## symmetric [1-10] tilt grain boundary on the (112) plane in rutile SnO2
DFT (r2SCAN) results
remark: not checked against measurements
ideal work of separation: 3.08 J m⁻²